Calculated properties

Calculations on a (110)-oriented surface of Ba2MgBi2 (space group Cmc2_1) (slab thickness = 19.2 Å) with MACE-MPA-0+D3(BJ) (machine-learned potential) yield a surface energy of 0.76 J/m2.
With HSE06, we obtain for a (010)-oriented surface of CaAs2 (space group Pnma) (slab thickness = 9.4 Å) a computed lowest direct bandgap of 1.385 eV.
Calculations on the (110) surface of MnRuNiGa (space group F-43m) (8.3 Å film) with r²SCAN yield a mean NN distance of 2.491 angstrom, a slab thickness between the outermost nuclei of 6.456 angstrom and a smallest interatomic separation of 2.421 angstrom.
With r²SCAN, we obtain for Ba3Pd4Zn4 (space group I-42m) a lattice parameter a of 8.014 angstrom and a lattice parameter c of 8.002 angstrom.
Calculations on In2Al2As3Sb (space group Amm2) with PET-MAD-S 1.6+D3(BJ) (machine-learned potential) yield a ΔHf of -0.38 eV atom⁻¹.
With HSE06, we obtain for Cu substituting for Zn (next to 3 S and 1 Te) in Cd2Zn2S3Te (space group Pm) (1 in 8) a computed width of the largest electronic gap close to EF of 1.571 eV and a computed HOMO-LUMO energy gap ΔEHL of 0.000 eV.
With r²SCAN, we obtain for Hg3Zn3Se4Te2 (space group Cm) a ΔHf of -0.44 eV atom⁻¹.
Calculations on a (100)-oriented surface of HgP2 (space group Pna2_1) (slab thickness = 14.7 Å) with HSE06 yield an EA of 3.23 eV.
With MACE-MPA-0 (machine-learned potential), we obtain for a (110)-oriented surface of Sc4FeGa3 (space group P4/mmm) (slab thickness = 6.8 Å) a surface energy of 1.30 J/m2.
Calculations on a Si-for-P substitution in alpha-CuP2O4H4 (x_Si = 12.5%) with AK13 yield a computed width of the largest electronic gap close to EF of 4.496 eV and a computed HOMO-LUMO energy gap ΔEHL of 0.119 eV.
With PET-MAD-S 1.6 (machine-learned potential), we obtain for a (100)-oriented surface of SrTaIr (space group P4/nmm) (slab thickness = 11.3 Å) a surface energy of 1.53 J/m2.
With LDA, we obtain for a neutral As vacancy defect (site 1 of 2) in Ga8P3As3Sb2 (space group Amm2) (pure-element reservoirs, 32-atom supercell) (remark: doubtful: it includes the strain energy of another functional's geometry) a formation energy E_f of 2.81 eV.